{"compound": "wurtzite gallium(III) nitride", "system": "pair made of a B-for-Ga substitution and a Fe-for-Ga substitution, charge +1, spin 3, about C1 symmetry, nucleus: Ga with 4 N at 1.94 to 1.96 Å, 3.18 Å from the atom with the most spin", "method": "PBEsol on HSE06 geometries", "remark": "a state with opposed spins is lower; not HSE06's ground state; the isotropic part lacks core polarization", "isotropic hf interaction constant a of ⁶⁹Ga [MHz]": 8.19, "axial hyperfine coupling constant b of ⁶⁹Ga (with A∥ = a + 2b) [MHz]": 1.19}